First-principles data

| compound | system | method | Si-Si bond distance (bond to the leaving group) [Å] | magnitude of the imaginary wavenumber [cm-1] |
|---|---|---|---|---|
| third transition state in the aqueous cleavage of the Si-Si bond of Si(OH)3-SiH3 (a cluster model of silicon) by F⁻ | 2 further explicit waters, etchant at 1 mol/L, associative path; at this point: H transfer | B3LYP-D4/C-PCM | 4.041 | 795 |